Crystal, Symmetry, Case, Method, Remark, Result
"(001) face of silicon (2×1 structure, rest of the surface covered with H)", -, "band of the umbrella of GeH3 bonded to Ge (one mode per cell) at the reacting site after the step Ge2H6(g) → Ge2H5* + H* (at the two atoms of one dimer (bare Ge and bare Ge)), cell area 2.4 nm²", r2SCAN+rVV10, the product may have lower forms, wave number (harmonic) 783 cm⁻¹; harmonic wavenumber ν̃ of the deuterated analogue (D instead of H) 561 cm⁻¹
amorphous Ga2O3, -, "O atom (bonded to 4 Ga; 3.82 Å from the defect) at interstitial H (charge +1; as a hydroxyl; nearest metals Ga at 2.4 Å, Ga at 2.5 Å, Ga at 2.8 Å, Ga at 3.0 Å and Ga at 3.1 Å)", LAK on r2SCAN geometries, such values missed their lab check; a learned potential made the glass; includes a lasting rearrangement of the glass, nuclear quadrupole coupling constant C_Q of ¹⁷O -3.49 MHz
"hydrogen abstraction from H2O2* by acac*, yielding OOH* and Hacac*, on Ni(111)", -, "Hacac: acetylacetone (enol), acac: acetylacetonate", r2SCAN+rVV10//rev-vdW-DF2, "the same calculation in rev-vdW-DF2 missed its lab check; only an estimate, as no saddle converged; a reactant or product has no intact minimum", activation energy E_a (reference: reactants adsorbed separately) 0.38 eV
"thermal ALD of HfSi on Si-terminated HfSi(210) (axes b < c < a) from Hf(N(CH3)2)3Cp, then SiH2I2", -, "doses: 10 Pa for 2 s then 100 Pa for 10 s, with 5 s purges", a mean-field microkinetic model on optB88-vdW//rev-vdW-DF2 (worse than guessing on published processes), "this model missed its lab check; the model has no sink for the precursor's carbon, so any that stays limits growth; no growth of HfSi, with solid SiC favoured; that may be false, as this functional puts deposition too far uphill", net number of Hf atoms deposited per unit area per cycle at 200 °C 0.00 atoms/nm²; net number of Si atoms deposited per unit area per cycle at 200 °C 0.00 atoms/nm²; net number of Hf atoms deposited per unit area per cycle at 300 °C 0.00 atoms/nm²; net number of Si atoms deposited per unit area per cycle at 300 °C 0.00 atoms/nm²; net number of Hf atoms deposited per unit area per cycle at 400 °C 0.00 atoms/nm²; net number of Si atoms deposited per unit area per cycle at 400 °C 0.00 atoms/nm²
aqueous-phase hydrolysis of the Ta-O linkage by H3O⁺ in the TaO(OH)2-OTaO(OH)2 cluster representing Ta2O5, -, hydrolysis in 1 M etchant with 3 extra explicit solvent waters, ωB97M-V/SMD//B3LYP-D4, "this method missed its lab check; includes the metal's uptake of water; the metal may hold too few waters; forms with a further bridge, which can be much lower, were left out", Gibbs free energy of the reactant complex relative to the separated reactants at 25 °C -102.4 kJ mol⁻¹; free energy barrier to Ta–O bond breaking measured from the isolated reactants at 25 °C -34.7 kJ mol⁻¹; ΔG(separated reactants → product complex) at 25 °C -44.4 kJ mol⁻¹
a shorted capacitor of polar (Pca21) Hf0.5Zr0.5O2 (111) between Pt(111) electrodes, -, "6 cation planes thick, ordered alloy, fcc Pt strained to fit the film, abrupt single-domain model, polarization counted from cubic fluorite, polarized from bottom to top, with one O vacancy just above cation plane 4 from the bottom (by its place in the cubic fluorite), on a site that is threefold in the bulk, one per 45 Å², neutral cell", r2SCAN+rVV10, not checked against measurements; an electrode reconstructed; includes a local reversal of the film's polarization; the defect may be spread over several sites; includes a change in the film far from the defect; includes a slide or shear of the stack; includes the electrode's rearranging, uncorrected E_vac relative to O2 at 0 K 3.86 eV
"Li/Ti co-substituted AlN in the layered hexagonal phase, kept flat, with cation-site fractions of 8.33% and 16.7%, respectively", -, "σ = 0, single SQS configuration, Al36Ti8Li4N48", r²SCAN, not checked against measurements, a 3.345 Å; c 4.137 Å
"hydroxylated α-Al2O3(0001), with 15.3 bridging OH per nm²", -, "band of the O-H stretch of hydrogen-bonded OH bonded to two Al and Ru (the lower in wavenumber of 2 such; one mode per cell) at the reacting site after the step O-H* + Ru(EtCp)2 → O-Ru(EtCp)* + EtCpH, 1.4 nm² cell", PBEsol, "not checked against measurements; the product may have lower forms; rough, from few k-points", "infrared intensity per cell, sum of the two in-plane polarizations 890 km/mol"
non-crystalline In–Ga–Zn oxide with [In]:[Ga]:[Zn] = 1:3:2, -, hydroxyl's O at interstitial H (charge +1), r2SCAN with half a core hole, such values missed their lab check; a learned potential made the glass; some sites include a lasting rearrangement of the glass, "spectral centroid E_c of the O K-edge absorption over 528–548 eV at 1 eV broadening, calibrated using the measured ZnO peak and averaged over the 6 sites with 1 In + 1 Ga coordination 540.20 eV; site-averaged O K-edge XANES centroid for O coordinated by 1 In + 1 Ga + 1 Zn (4 sites, range 528–548 eV, broadening 1 eV, aligned to the experimental ZnO peak) 540.02 eV; spectral centroid E_c of the O K-edge absorption over 528–548 eV at 1 eV broadening, calibrated using the measured ZnO peak and averaged over the 3 sites with 1 In + 1 Zn coordination 539.90 eV; spectral centroid E_c of the O K-edge absorption over 528–548 eV at 1 eV broadening, calibrated using the measured ZnO peak and averaged over the 5 sites with 1 In + 2 Zn coordination 540.05 eV; O K-edge XANES onset energy shift with respect to the same atom in the defect-free host, 35-site average 2.01 eV; shift of the O K-edge absorption threshold with respect to the same atom in the absence of the defect, minimum across 35 sites 1.44 eV"
the aqueous cleavage of the Si-O bond of Si(OH)F2-OSiH3 (a cluster model of SiO2) by acid hydrolysis with H3O⁺, -, "4 further explicit waters, etchant at 1 mol/L, associative path", PBE0-D3(BJ)/SMD//B3LYP-D4, "this method missed its lab check; probably too high, as the hydronium must stay beside the bond", "Gibbs free energy of the reactant complex relative to the separated reactants at 25 °C 18.4 kJ mol⁻¹; free energy of the Si–O bond-forming transition state TS1 relative to the isolated reactants at 25 °C 51.4 kJ mol⁻¹; free energy of intermediate 1 (adduct) at 25 °C with respect to the separated reactants 37.9 kJ mol⁻¹; G_rel of intermediate 2 (adduct, 25 °C, reference: reactants at infinite separation) 49.1 kJ mol⁻¹; relative free energy ΔG of the adduct INT3 at 25 °C with the separated reactants as reference 53.7 kJ mol⁻¹; Gibbs free energy of the fourth transition state (Si-O bond cleavage) relative to the separated reactants at 25 °C 61.7 kJ mol⁻¹"
the gas-phase protolysis SiBrI3 + HI → SiI4 + HBr, -, -, PW6B95-D3(BJ)//ωB97X-D3(BJ), -, enthalpy of reaction at 298 K 6.9 kJ mol⁻¹
IrSi, Pnma, "free-standing 0.83 nm thick (101) film, 12 atomic layers, both faces Ir-terminated and cut 0.21 Å above the next Si layer", r²SCAN, "magnetic here, unlike the bulk, perhaps spuriously", relaxed interlayer distance between layers 1 and 2 from the top 0.032 Å; relaxed interlayer distance between layers 2 and 3 from the top 0.487 Å; relaxed interlayer distance between layers 3 and 4 from the top 1.054 Å
(101)-oriented SiO2 in the alpha-cristobalite phase with 4.9 surface F atoms per nm², -, "etch step (*O)2SiF2 + HF(g) + NH3(g) → (*O)SiF3 + *OH + NH3(g) (HF breaking the Si-O back bond, with NH3 as the proton's relay; once the site has reacted with 1 HF), 1.63 nm² surface cell", r2SCAN+rVV10, the saddle covers only a later part of the step, "zero-point correction to the activation barrier (from the start of the path) -0.12 eV; zero-point energy difference, transition state minus isolated reactants 0.14 eV"
O-vacancy defect in an a-In-Sn-O film composition of In:Sn = 1:1 (atomic), -, "Fermi level at the conduction band edge, relative to ½O2", DD-PBE0, a learned potential made the glass; not checked against measurements, site-to-site standard deviation of the formation energy in charge state +2 0.70 eV
initially clean Ag(111) after adsorption of 27.8 F atoms per nm², -, "reaction 1/2 F2(g) → F(surface), 0.86 nm² surface cell", rev-vdW-DF2//r2SCAN+rVV10, "r2SCAN+rVV10 missed its lab check; a rebuilt layer, which a real surface needn't reach", mean differential reaction energy over the range from zero to this coverage -2.17 eV; mean reaction energy between 20.9 nm⁻² and this coverage -1.97 eV
otherwise hydrogen-covered InN(0001) surface, -, "reaction H2O(g) + Cl* → OH* + HCl(g) (exchange with a surface group; the molecule's H atom bonds to the surface group's Cl atom, and the rest of the molecule stays on the surface) at a surface In atom, H adatoms at 0.75 per surface atom, one of them on an adjacent In, 1.30 nm² cell", HSE06-D3(BJ)//r2SCAN+rVV10, not checked against measurements, E_ads before reaction (negative = bound) -1.35 eV; E_rxn (separated products vs. separated reactants) 0.83 eV
Bi-doped rutile TiO2 with 1 Bi replacing Ti and 1 interstitial H per 16 formula units, -, "lowest-energy config. found, stress = 0, SG P1, ideal rutile axes, a ≤ b", PBEsol, "not checked against measurements; the rutile cell can't hold a distortion that may lower it; functionals disagree on how polar it is; the cell is polar, so this may be a frozen ferroelectric's response; undoped rutile TiO2 comes out much too soft; includes local shifts around the defects", point-charge polarization with formal ionic charges 10.7 μC/cm2
bare Ge(100) in the p(2×2) buckled-dimer reconstruction, -, "C atom (bonded to 2 F and C, and to Ge of the surface; C-F 1.36 to 1.37 Å, C-C 1.50 Å, C-surface Ge 2.03 Å) of intact adsorbed hexafluorobutadiene, at a coverage of 0.78/nm²", r2SCAN on r2SCAN+rVV10 geometries, -, "ground-state QTAIM charge of C 0.97 e; final-state Bader charge of C, including the core-hole charge 0.18 e; Bader electrons gained by the adsorbate upon core-hole creation (overestimates the charge transfer) 0.53"
a single W adatom at a B step (with a triangular microfacet) of Cu(111), -, -, transition-state theory on RPBE with r2SCAN+rVV10's prefactor, "the same calculation in r2SCAN+rVV10 missed its lab check on barriers; the adatom is metastable, as it's lower once it enters or rearranges the surface; functionals disagree on its spin; the prefactor is assumed, and may be tenfold off; only a scale, as the barrier is under 3 kT", push-out rate per path for descending the step at 25 °C 9.7e+11 s⁻¹; push-out rate per path for descending the step at 100 °C 9.7e+11 s⁻¹; push-out rate per path for descending the step at 250 °C 9.8e+11 s⁻¹; push-out rate per path for descending the step at 400 °C 9.9e+11 s⁻¹
gas-phase protolysis TaCp(CO)4 + CH3OH → Ta(CH3O)(CO)4 + CpH, -, -, r2SCAN-D4//ωB97X-D3(BJ), the same calculation in ωB97M-V missed its lab check on transition metals' reaction enthalpies, enthalpy of reaction at 298 K 94.3 kJ mol⁻¹
gaseous Ti(NMe2)2, -, name: bis(dimethylamido)titanium, G0W0@ωB97X-D3(BJ)//ωB97X-D3(BJ), not checked against measurements, "electron binding energy of occupied level 7, numbered downward from the highest with degenerate levels taken together 12.9 eV; electron binding energy of occupied level 8, numbered downward from the highest with degenerate levels taken together 13.6 eV; electron binding energy of occupied level 9, numbered downward from the highest with degenerate levels taken together 14.8 eV; electron binding energy of occupied level 10, numbered downward from the highest with degenerate levels taken together 15.2 eV; electron binding energy of occupied level 11, numbered downward from the highest with degenerate levels taken together 15.3 eV; electron binding energy of occupied level 12, numbered downward from the highest with degenerate levels taken together 15.7 eV"
"an SnS-type monolayer of SnGeSe2 (Ge and Se above, Sn and Se below)", -, "in a form that is relaxed from a start with the two planes slid opposite ways, and the metals close together between the chalcogens, on the polar form's lattice", r²SCAN, not checked against measurements, energy relative to the polar phase 1.26 meV per 4-atom cell
O interstitial near the amorphous HfO2/amorphous Al2O3 interface, -, "5.8 Å deep in the a-HfO2 layer measured from interface 1, with bonds to 3 Hf and 1 O when charged +2, and to 4 Hf when charged -2", r²SCAN, one site in one model; a metastable level in HSE06; the glass itself may hold the carrier; the same calculation in HSE06 missed its lab check, defect level (+2/+1) above E_V of a-HfO2 0.31 eV; defect level (+1/0) above E_V of a-HfO2 0.19 eV
amorphous Ga-Zn-O with Ga:Zn = 5:1, -, "O atom (bonded to 3 Ga at 1.83 to 1.98 Å) (the higher in coupling of 2 such), undefected host, quenched structure no. 7", r²SCAN, such values missed their lab check; a learned potential made the glass, nuclear quadrupole coupling constant C_Q of ¹⁷O 5.29 MHz; quadrupolar asymmetry parameter η_Q 0.10